First-principles data

| Crystal | Case | Theory | Remark | Result |
|---|---|---|---|---|
| gaseous tris(dimethylamido)(isopropyl)tin (Sn(iPr)(NMe2)3) | N atom (bonded to 2 C and Sn; one of 3 alike), free molecule | HSE06 ΔSCF on r2SCAN+rVV10 geometries | - | core-level N 1s binding energy (from the vacuum level, calibrated to one measured line) 403.20 eV; core-level N 1s binding-energy shift (relative to N bonded to 3 H in gaseous NH3) -2.32 eV |
| ZnO (wurtzite), Li content 4.17% and B content 4.17% of cation sites | no applied stress, one SQS realization with cell contents Zn44Li2B2O48 | hybrid DFT (HSE06) | not checked against measurements | static permittivity perpendicular to c (at fixed strain) 8.60; static permittivity along c (at fixed strain) 9.27 |